Formula	Space group	Theory	Result
copper titanate	P-1	HSEsol	maximum magnetic moment on an individual atom 0.74 μB; saturation magnetisation μ_0M_s 0.00 T; ferromagnetic stabilization energy relative to the lowest competing magnetic order -4 meV per magnetic atom
niobium molybdenum silicide NbMoSi4	P4/mmm	r²SCAN	volume 14.0 Å3/atom